r²SCAN+rVV10 shifted to the HSE06 gap gives NaLiPbBr4 (sodium lithium lead bromide) (Imma) a RI (long-wavelength limit) of 1.94, an ε_∞ of 3.75, a real part of the complex refractive index at 589 nm of 2.00, an optical anisotropy Δn in the long-wavelength limit of 0.019, a birefringence at 589 nm of 0.023 and an Abbe number of 19. r²SCAN shifted to the HSE06 gap gives EuNaO8S2 (P2_1/m) a RI (long-wavelength limit) of 1.69, an ε_∞ of 2.85, a real part of the complex refractive index at 589 nm of 1.78, an optical anisotropy Δn in the long-wavelength limit of 0.133, a birefringence at 589 nm of 0.209 and a photon energy at which the direct absorption coefficient reaches 1 μm⁻¹ of 2.61 eV. r²SCAN+rVV10 shifted to the HSE06 gap predicts that Rb2BaCdP2 (rubidium barium cadmium phosphide) (Pmc2_1) has a RI (long-wavelength limit) of 2.77, an ε_∞ of 7.66, a real part of the complex refractive index at 589 nm of 3.49, an optical anisotropy Δn in the long-wavelength limit of 0.129, a birefringence at 589 nm of 0.545 and a photon energy at which the direct absorption coefficient reaches 1 μm⁻¹ of 1.11 eV. r²SCAN shifted to the HSE06 gap predicts that NiCoCr4S8 (nickel cobalt chromium sulfide) (F-43m) has a RI (long-wavelength limit) of 3.14, an ε_∞ of 9.88, a real part of the complex refractive index at 589 nm of 3.19, a photon energy at which the direct absorption coefficient reaches 1 μm⁻¹ of 1.81 eV, a theoretical onset energy in excess of the band gap E_g of 0.44 eV and a photon energy at which the direct absorption coefficient reaches 10 μm⁻¹ of 1.87 eV. r²SCAN shifted to the HSE06 gap + spin-orbit coupling gives Ca6PoSe5 (C2/m) a RI (long-wavelength limit) of 2.32, an ε_∞ of 5.39, a real part of the complex refractive index at 589 nm of 2.47, an optical anisotropy Δn in the long-wavelength limit of 0.001, a birefringence at 589 nm of 0.001 and a photon energy at which the direct absorption coefficient reaches 1 μm⁻¹ of 2.82 eV. r²SCAN+rVV10 shifted to the HSE06 gap gives C36H30Cl4O2P2Ti (P-1) a RI (long-wavelength limit) of 1.81, an ε_∞ of 3.28, a real part of the complex refractive index at 589 nm of 1.87, an optical anisotropy Δn in the long-wavelength limit of 0.092, a birefringence at 589 nm of 0.110 and an Abbe number of 19. r²SCAN+rVV10 shifted to the HSE06 gap gives MgZnTe2 (magnesium zinc telluride) (Pna2_1) a RI (long-wavelength limit) of 2.49, an ε_∞ of 6.18, a real part of the complex refractive index at 589 nm of 2.68, an optical anisotropy Δn in the long-wavelength limit of 0.021, a birefringence at 589 nm of 0.026 and an Abbe number of 9.8. r²SCAN shifted to the HSE06 gap predicts that MgTaF6 (magnesium tantalum fluoride) (P-1) has a RI (long-wavelength limit) of 1.47, an ε_∞ of 2.17, a real part of the complex refractive index at 589 nm of 1.49, an optical anisotropy Δn in the long-wavelength limit of 0.009, a birefringence at 589 nm of 0.013 and a photon energy at which the direct absorption coefficient reaches 1 μm⁻¹ of 2.40 eV. Experimentally, HfTiO4 (orthorhombic, Pbcn) has a refractive index of 2.08 (film, at 550 nm, as deposited, XPS Hf:Ti 0.48:0.52). r²SCAN shifted to the HSE06 gap gives hafnium titanate (I4_1md) a RI (long-wavelength limit) of 2.22, an ε_∞ of 4.94, a real part of the complex refractive index at 589 nm of 2.30, an optical anisotropy Δn in the long-wavelength limit of 0.140, a birefringence at 589 nm of 0.149 and an Abbe number of 23. r²SCAN shifted to the HSE06 gap gives BiO24P6Ta3 (R3) a RI (long-wavelength limit) of 1.75, an ε_∞ of 3.07, a real part of the complex refractive index at 589 nm of 1.79, an optical anisotropy Δn in the long-wavelength limit of 0.009, a birefringence at 589 nm of 0.010 and an Abbe number of 31. r²SCAN shifted to the HSE06 gap predicts that ILiO6Pt (P-31c) has a RI (long-wavelength limit) of 2.15, an ε_∞ of 4.61, a real part of the complex refractive index at 589 nm of 2.22, an optical anisotropy Δn in the long-wavelength limit of 0.275, a birefringence at 589 nm of 0.315 and an Abbe number of 22. r²SCAN+rVV10 shifted to the HSE06 gap predicts that RbLuMgS3 (rubidium lutetium magnesium sulfide) (Cmcm) has a RI (long-wavelength limit) of 2.08, an ε_∞ of 4.32, a real part of the complex refractive index at 589 nm of 2.15, an optical anisotropy Δn in the long-wavelength limit of 0.086, a birefringence at 589 nm of 0.104 and an Abbe number of 20.